DFT results

According to r²SCAN, (Sr, Sn)-codoped w-GaN with Sr on 8.33% and Sn on 8.33% of cation sites (stress-free, one quasi-random Ga40Sr4Sn4N48 cell) (remark: not checked against measurements) has an electromechanical coupling factor kt² of 1.5 %.
At the HSE06 on r²SCAN geometries level, an O atom (neighbours Zn at 2.00 Å (which has 4 O), Zn at 2.00 Å (4 O), Zn at 2.09 Å (4 O), In at 2.16 Å (5 O); 3.21 Å from the defect) at an O vacancy (charge 0; the missing O was bonded to 2 In and 2 Zn; nearest metals In at 1.5 Å, In at 2.0 Å, Zn at 2.5 Å, Zn at 2.9 Å and Zn at 3.0 Å) in amorphous In-Zn mixed oxide with a molar In-to-Zn ratio of 1:3 (remark: such values missed their lab check; a learned potential made the glass; includes a lasting rearrangement of the glass) shows a ¹⁷O NMR quadrupolar coupling parameter C_Q of 2.77 MHz and an EFG tensor asymmetry of 0.15.
At the r²SCAN level, Cd_Sn in rutile O2Sn (P42/mnm, #136) (in its lowest form at each charge) (remark: the supercell may bias an open shell's anisotropy; not checked against measurements) shows a dΔE_f/dε for (001) in-plane biaxial strain (positive in tension), q = -1, εF = 0 at the VBM of -102 meV/% and a strain sensitivity of the charged-state formation energy at the VBM, q = -1, uniaxial tensile stress along [100], signed per unit tensile strain of -20 meV/%.
At the r²SCAN + T-matrix level, Se_O in monoclinic HfO2 (P21/c, #14) (threefold O site, neutral, Se relaxed off the site) (remark: not checked against measurements; the host's anharmonic force constants fit less well than usual) shows a frequency of the lowest phonon-scattering resonance, sharp or broad, determined from scattering phase shifts of 3.0 THz.
According to ωB97M-V/SMD//B3LYP-D4, the aqueous reaction H2O2 + H6O5Si3 (SMILES O[Si]1(O)O[SiH2]O[SiH2]O1) → Si(OH)2(OOH)(OSiH2OSiH2OH) (undissociated molecules at 1 mol/L in pure water, no explicit solvent) (remark: checked against only a few measurements) has a free-energy change ΔG from reactants to products at 25 °C of 37.1 kJ/mol and a reaction electronic energy of -4.0 kJ/mol.
At the r²SCAN level, a nearest-neighbor Ca_Al–V_N pair in wurtzite AlN (net spin 1 μB at charge -1 and 0 μB at charge -2) (remark: a lower electronic state was found; such values missed their lab check) shows a free-to-bound emission linewidth at 0 K (hole capture in charge state -2) of 0.53 eV.
At the r²SCAN ΔSCF level, an In atom (with a share of the trapped electrons; neighbours O at 2.10, 2.13, 2.26 and 2.47 Å; nearest metal In at 2.75 Å; 2.95 Å from the defect) at interstitial H (charge -1; as a hydroxyl; nearest metals Zn at 2.3 Å, Zn at 2.4 Å, In at 3.0 Å, Ga at 3.0 Å and In at 3.0 Å) in amorphous InGaZnO4 (cooled at 270 K/ps) (remark: not checked against measurements; a learned potential made the glass; metals trap two of the electrons, and in HSE06 such forms are almost never as stable as charge +1; without the cell's charged background, about 0.2 eV higher per unit of positive charge) shows a XPS chemical shift ΔEb of the In 3d level relative to its mean in the defect-free film of -0.36 eV.
According to PBEsol, an adsorbed rhenium cluster of 2 atoms on clean distorted cubic TaN(100) (lowest form found, unreacted with the surface) (remark: the same calculation in r2SCAN+rVV10 missed its lab check; rests on an intact structure that is metastable against reacting with the surface; a soft, vacancy-free slab, unlike the real crystal) has an average adatom–adatom binding energy per atom of the cluster, isolated-adatom reference (positive = attractive) of 0.82 eV, a detachment energy of one atom to an isolated adatom of 1.64 eV, a formation energy per atom with respect to bulk metal of 2.98 eV and an average energy per atom needed to remove all atoms of the cluster from the surface to vacuum as free atoms of 5.81 eV.